DFT results

crystal & symmetry & functional & computed minimum direct energy gap [eV] \\
\hline
GeHfO$_{8}$Si$_{2}$ & Immm, no. 71 & MS2 & 3.051 \\
ordered MgS$_{0.5}$Te$_{0.5}$ & P3m1, no. 156 & PBE0 & 3.030 \\